F⁻-mediated splitting of Si(OH)₃-GeH₃ (SiGe model cluster) at its Si–Ge bond under aqueous conditions, plus 3 explicit H2O, etchant conc. 1 M, proceeding associatively | LC-ωPBE-D3(BJ)/SMD//B3LYP-D4 (remark: this method missed its lab check) | Gibbs free energy change from the separated reactants to the product complex at 25 °C: -55.5 kJ mol⁻¹
Si-N bond breaking in silicon nitride (modeled by the cluster SiF₃-NHSiH₃) by H2O with assistance from F⁻ in aqueous solution, plus 3 explicit H2O, etchant conc. 1 M, proceeding associatively | PBE0-D3(BJ)/SMD//B3LYP-D4 (remark: this method missed its lab check) | Gibbs free energy change from the separated reactants to the product complex at 25 °C: -34.7 kJ mol⁻¹
the aqueous cleavage of the Si-Si bond of SiH3-SiH3 (a cluster model of silicon) by HCl, 3 further explicit waters, etchant at 1 mol/L, its parts already together, direct path with no adduct | ωB97M-V/C-PCM//B3LYP-D4 (remark: this method missed its lab check; a structure keeps a stray imaginary mode) | Gibbs free energy change from the separated reactants to the product complex at 25 °C: -46.8 kJ mol⁻¹
H₂O₂-induced oxidation in water of the Ge–Si linkage in a Ge(SiH₃)₂(OH)–SiH₃ cluster representing SiGe, stepwise oxidative pathway, 1 M etchant, 3 added explicit waters | ωB97M-V/SMD//B3LYP-D4 (remark: this method missed its lab check) | Gibbs free energy change from the separated reactants to the product complex at 25 °C: -424.0 kJ mol⁻¹
the aqueous cleavage of the Ge-Si bond of GeH(OH)2-SiH3 (a cluster model of SiGe) by F⁻, 3 further explicit waters, etchant at 1 mol/L, associative path | DLPNO-CCSD(T)/CBS//B3LYP-D4 plus ωB97M-V/SMD solvation (remark: this method missed its lab check) | Gibbs free energy change from the separated reactants to the product complex at 25 °C: 13.8 kJ mol⁻¹
aqueous-phase Ge–O bond scission in the GeO₂ cluster model Ge(OH)₃-OGe(OH)₃ by CH3COOH, plus 3 explicit H2O, etchant conc. 1 M, proceeding associatively | PBE0-D3(BJ)/SMD//B3LYP-D4 (remark: this method missed its lab check) | Gibbs free energy change from the separated reactants to the product complex at 25 °C: 24.4 kJ mol⁻¹
the aqueous cleavage of the Si-N bond of SiF-NH at a corner of the cage Si4(NH)6, whose other corners bear H (a cluster model of silicon nitride) by water (helped by H3PO4), 3 further explicit waters, etchant at 1 mol/L, associative path | PBE0-D3(BJ)/SMD//B3LYP-D4 (remark: this method missed its lab check) | Gibbs free energy change from the separated reactants to the product complex at 25 °C: -126.1 kJ mol⁻¹
aqueous reaction Y(OH)₂(H₂O)-OSi(OH)₃ + HF (Y–O cleavage, Y silicate cluster model), 3 additional explicit waters, etchant concentration 1 mol/L, via initial coordination of the entering group to the metal | LC-ωPBE-D3(BJ)/SMD//B3LYP-D4 (remark: this method missed its lab check; includes the metal's uptake of water; the metal may hold too few waters; forms with a further bridge, which can be much lower, were left out) | Gibbs free energy change from the separated reactants to the product complex at 25 °C: -79.8 kJ mol⁻¹
the aqueous cleavage of the Si-N bond of Si(NH2)2F-NHSiH3 (a cluster model of silicon nitride) by water, 1 further explicit water, in pure water, associative path | PBE0-D3(BJ)/SMD//B3LYP-D4 (remark: this method missed its lab check) | Gibbs free energy change from the separated reactants to the product complex at 25 °C: -51.7 kJ mol⁻¹
aqueous cleavage of the Si-O bond of Si(OH)2(O⁻)-OSiH3 (a cluster model of SiO2 in an alkali) by water (helped by H3PO4), plus 3 explicit H2O, etchant conc. 1 M, proceeding associatively | ωB97M-V/C-PCM//B3LYP-D4 (remark: this method missed its lab check) | Gibbs free energy change from the separated reactants to the product complex at 25 °C: -54.9 kJ mol⁻¹
aqueous-phase Ge–O bond-breaking reaction between HF and Ge(OH)₃-OH, plus 3 explicit H2O, etchant conc. 1 M, proceeding associatively | ωB97M-V/C-PCM//B3LYP-D4 (remark: this method missed its lab check) | Gibbs free energy change from the separated reactants to the product complex at 25 °C: -6.2 kJ mol⁻¹
combined attack of HF and H₃O⁺ on Ge(OH)₃-OH with Ge–O bond breaking in aqueous medium, 3 extra explicit H2O, [preassociated etchant] = 1 M, associative mechanism | LC-ωPBE-D3(BJ)/SMD//B3LYP-D4 (remark: this method missed its lab check) | Gibbs free energy change from the separated reactants to the product complex at 25 °C: 19.1 kJ mol⁻¹
the aqueous cleavage of the Si-O bond of Si(NH2)3-OSiH3 (a cluster model of silicon oxynitride) by HF2⁻, 3 further explicit waters, etchant at 1 mol/L, associative path | LC-ωPBE-D3(BJ)/SMD//B3LYP-D4 (remark: this method missed its lab check) | Gibbs free energy change from the separated reactants to the product complex at 25 °C: -6.4 kJ mol⁻¹
aqueous reaction Si(NH₂)₂(OH)-NHSiH₃ + F⁻ (Si–N cleavage, SiN_x cluster model), plus 3 explicit H2O, etchant conc. 1 M, proceeding associatively | DLPNO-CCSD(T)/CBS//B3LYP-D4 plus ωB97M-V/SMD solvation (remark: this method missed its lab check) | Gibbs free energy change from the separated reactants to the product complex at 25 °C: 15.5 kJ mol⁻¹
etch reaction of Si(SiH₃)(OH)₂-SiH₃ with NH₄⁺/F⁻ (silicon cluster model, Si-Si bond breaking, aqueous), 3 extra explicit H2O, [preassociated etchant] = 1 M, associative mechanism | r²SCAN-D4/SMD//B3LYP-D4 (remark: this method missed its lab check) | Gibbs free energy change from the separated reactants to the product complex at 25 °C: -92.2 kJ mol⁻¹
Si–H bond scission by H₂F₃⁻(aq) in the Si(OSiH₃)₃–H cluster representing the native oxide of Si, plus 3 explicit H2O, etchant conc. 1 M, proceeding associatively | PBE0-D3(BJ)/SMD//B3LYP-D4 (remark: this method missed its lab check) | Gibbs free energy change from the separated reactants to the product complex at 25 °C: -58.6 kJ mol⁻¹